Calculated properties

1. CaSrSi (001) surface (space group Pnma), 9.1 Å thick film: PBE calculated lowest direct band-gap energy E$_{dir}$ 0.255 eV
2. Zr$_2$HfSe$_6$ (space group R$\bar{3}$), two-dimensional crystal, N = 2 layers: PBE calculated lowest direct band-gap energy E$_{dir}$ 1.192 eV
3. wurtzite aluminum nitride (10$\bar{1}$0) surface (space group P6$_3$mc), 8.1 Å thick film: HSE06+D3(BJ)-ATM calculated lowest direct band-gap energy E$_{dir}$ 3.851 eV; vs observed: bulk AlN (wurtzite, P63mc): band gap 6.2 eV (298 K)
4. ordered Ga$_{0.4}$In$_{0.6}$As (11$\bar{2}$0) surface (space group R3m), 6.3 Å thick film: HSE06+D4 calculated lowest direct band-gap energy E$_{dir}$ 1.283 eV